At the HSE06 level, the V(La)–Ge(La) complex in hexagonal La₂O₃ in P3̄m1, trigonal (charge -1, spin 1/2, about C1 symmetry, nucleus: La with 7 O at 2.28 to 2.88 Å, 2.88 Å from the atom with the most spin) (remark: this charge is never the stable one; the isotropic part lacks core polarization) shows an isotropic part of the ¹³⁹La hyperfine tensor of -12.8 MHz and a b(¹³⁹La) (A∥ = a_iso + 2b) of 0.70 MHz.